First-principles data

| Compound | System | Method | Remark | Result |
|---|---|---|---|---|
| reaction Al(EtCp)Cl2* → AlCl2* + (EtCp)* on Al/Ir-terminated IrAl(110) | - | RPBE//rev-vdW-DF2 | this method puts whole depositions too far uphill | reaction energy (each species adsorbed separately) -0.27 eV |
| bond scission of adsorbed BH₃ that gives BH₂* and H* on rhodium (211) | - | r²SCAN+rVV10//rev-vdW-DF2 | not checked against measurements; the slab's lower magnetic state isn't used | reaction energy (each species adsorbed separately) -0.47 eV |
| bare Co(0001) | reaction [C6H5N]H* + CoCp2 → [C6H5N]Co(C5H5)* + CpH (CoCp2 = bis(cyclopentadienyl)cobalt) at a full inhibitor layer of aniline (bound by aniline → C6H6N* + ½ H2; 2.0 per nm²), 1.47 nm² cell | rev-vdW-DF2//r²SCAN+rVV10 | not checked against measurements | reaction energy (from the separated reactants to the separated products) 0.02 eV |
| bond scission of adsorbed N₂O that gives N₂* and O* on nickel (111) | - | rev-vdW-DF2 | not checked against measurements | reaction energy (each species adsorbed separately) -2.68 eV |
| COH* → OH* + C* on Ru(10-11) | - | optB88-vdW//rev-vdW-DF2 | not checked against measurements | reaction energy (each species adsorbed separately) -0.73 eV |
| the reaction CH2CHCH2* → CH2CH* + CH2* on Co/Si-terminated CoSi(100) | - | optB88-vdW//rev-vdW-DF2 | not checked against measurements | reaction energy (each species adsorbed separately) 0.40 eV |
| surface reaction Al(Me-amd)I(ads) → AlI(ads) + Me-amd(ads) on RhAl(110) with mixed Al/Rh termination | Me-amd: N,N'-dimethylacetamidinate | r²SCAN+rVV10//rev-vdW-DF2 | this method puts whole depositions too far uphill; a pose with a barely broken bond is lower | reaction energy (each species adsorbed separately) 0.57 eV |
| reaction Mo(acac)* → Mo(CH3C(O)CHC(CH2)O)* + H* on Mo(111) | acac: acetylacetonate | r²SCAN+rVV10//rev-vdW-DF2 | this method puts whole depositions too far uphill | reaction energy (each species adsorbed separately) -0.71 eV |
| bond-breaking step that turns adsorbed CHOH into adsorbed COH plus hydrogen adatom on N/Ti-terminated TiN(100) | - | optB88-vdW//rev-vdW-DF2 | not checked against measurements | reaction energy (each species adsorbed separately) 1.02 eV |
| reaction Mo(Cp)* + H* → Mo* + CpH* on Si-terminated tetragonal MoSi2(112) | - | r²SCAN+rVV10//rev-vdW-DF2 | this method puts whole depositions too far uphill | reaction energy (each species adsorbed separately) 2.23 eV |
| SiBr₂* dissociation into SiBr* and Br* on the Si-terminated C49-TiSi₂(021) surface (a < c < b) | - | rev-vdW-DF2 | not checked against measurements | reaction energy (each species adsorbed separately) -0.82 eV |
| a-Al₂O₃ (7.2 OH/nm²) | reaction OH* + aniline → NHPh* + H2O, in-plane cell area 1.11 nm² | optB88-vdW//r²SCAN+rVV10 | not checked against measurements; one patch of a glass that a learned potential made; the slab has a lower form | reaction energy (from the separated reactants to the adsorbed products) -0.40 eV; reaction energy (from the separated reactants to the separated products) 0.21 eV; desorption energy of the gaseous product 0.60 eV |
| a-SiO₂ (4.1 OH/nm²) | reaction OH* + PhSH → SPh* + H2O (PhSH = benzenethiol), in-plane cell area 1.45 nm² | optB88-vdW//r²SCAN+rVV10 | not checked against measurements; one patch of a glass that a learned potential made; the slab has a lower form | reaction energy (from the separated reactants to the adsorbed products) -0.17 eV; reaction energy (from the separated reactants to the separated products) 0.11 eV; desorption energy of the gaseous product 0.28 eV |
| clean Cu(111) surface | reaction HfCp(NMe2)3 → C11H22HfN3* + H* (by C-H scission; HfCp(NMe2)3 = (cyclopentadienyl)tris(dimethylamido)hafnium) at a full inhibitor layer of acetic acid (bound by AcOH → C2H3O2* + ½ H2; 6.7 per nm²), less one molecule per cell,, in-plane cell area 1.48 nm² | optB88-vdW//r²SCAN+rVV10 | not checked against measurements; a product has no bond to the surface, and might desorb | reaction energy (from the separated reactants to the adsorbed products) 0.01 eV |
| reaction Ta(NH2)(Cp)* → Ta(Cp)* + NH2* on N-terminated ε-TaN(10-11) | - | r²SCAN+rVV10//rev-vdW-DF2 | this method puts whole depositions too far uphill | reaction energy (each species adsorbed separately) -0.43 eV |
| clean Pt(111) surface | reaction [C6H6N]H* + HfCl4 → [C6H6N]HfCl3* + HCl at a full inhibitor layer of aniline (bound by aniline → aniline*; 1.8 per nm²), in-plane cell area 1.67 nm² | r²SCAN+rVV10 | not checked against measurements | reaction energy (from the separated reactants to the separated products) 0.85 eV |
| *Ta(CH₃O)₄ → *Ta(CH₃O)₃ + *CH₃O on the Al-terminated (110) facet of Al₃Ta | - | r²SCAN+rVV10//rev-vdW-DF2 | this method puts whole depositions too far uphill | reaction energy (each species adsorbed separately) 0.45 eV |
| clean Al₀.₂₅Ga₀.₇₅N (10-10) | reaction NH3(g) → NH2* + H* (dissociative adsorption; NH2 goes to the Ga atom and H to the N atom) at two bonded surface atoms (bare Ga and bare N), in-plane supercell area 1.29 nm² | r²SCAN+rVV10 | not checked against measurements; one random arrangement of the alloy | reaction energy (from the separated reactants to the product) -2.15 eV |
| the reaction SiClF* → SiCl* + F* on Si-terminated Mo3Si(110) | - | r²SCAN+rVV10//rev-vdW-DF2 | not checked against measurements | reaction energy (each species adsorbed separately) 0.14 eV |
| hydrogen-terminated silicon (110) surface with one H atom on each topmost Si | reaction Si-H* + SiMe3(NMe2) → Si-NMe2* + SiHMe3 (SiMe3(NMe2) = (dimethylamino)trimethylsilane), in-plane cell area 1.25 nm² | ωB97M-V//r²SCAN+rVV10 | not checked against measurements | reaction energy (from the separated reactants to the adsorbed products) -0.17 eV; reaction energy (from the separated reactants to the separated products) 0.21 eV; desorption energy of the gaseous product 0.38 eV |
| O–Si bond scission of SiO* to O* + Si* over the Al/Sc termination of Al₃Sc(111) | - | r²SCAN+rVV10//rev-vdW-DF2 | not checked against measurements | reaction energy (each species adsorbed separately) -1.54 eV |
| amorphous Si₃N₄ with 4.3×10¹⁴ cm⁻² NH₂ and 4.3×10¹⁴ cm⁻² NH | reaction [C4H11O3Si]* + Mo(CO)6 → [C4H11O3Si]Mo(CO)5* + CO at a full inhibitor layer of butyltrihydroxysilane (bound by Si(nBu)(OH)3 + NH2* → SiC4H11O3* + NH3; 3.4 per nm²), less one molecule per cell,, in-plane cell area 1.16 nm² | ωB97M-V//r²SCAN+rVV10 | not checked against measurements; its edge-sharing tetrahedra may be unusually reactive; one patch of a glass that a learned potential made; the reference layer relaxed to a lower form; the separated products may be too high; the slab has a lower form | reaction energy (from the separated reactants to the separated products) 0.18 eV |
| elementary step WO₂Cl₂* + Zn* → WO₂Cl* + ZnCl* on W(110) | - | rev-vdW-DF2 | this method puts whole depositions too far uphill; a pose with a barely broken bond is lower | reaction energy (each species adsorbed separately) -0.15 eV |
| dissociation of adsorbed AlFI₂ into AlI₂* and F* on Al-terminated Al₃Ti(110) | - | RPBE//rev-vdW-DF2 | this method puts whole depositions too far uphill | reaction energy (each species adsorbed separately) 0.29 eV |